Formula & System & Theory & Remark & Initial-state O 1s core-level shift (CLS) from the mean O binding energy in the defect-free film [eV] & Initial-state O 1s core-level shift (CLS) from the same atom's binding energy in the pristine structure [eV] \\
\hline
amorphous InGaZnO4 (cooled at 3 K/ps) & O atom (bonded to 1 Ga and 2 Zn; to 1 In, 1 Ga and 2 Zn without the defect; 3.56 Å from the defect) at interstitial H (charge -1; as a hydroxyl; nearest metals In at 2.5 Å, In at 2.5 Å, In at 2.7 Å, Zn at 2.8 Å and Zn at 2.8 Å) & DFT (r2SCAN) & not checked against measurements; a learned potential made the glass; it may ionize in a larger cell; metals trap two of the electrons, and in HSE06 such forms are almost never as stable as charge +1; includes a lasting rearrangement of the glass; without the cell's charged background, about 0.2 eV higher per unit of positive charge; with the core hole its sign may differ & -0.51 & -0.49 \\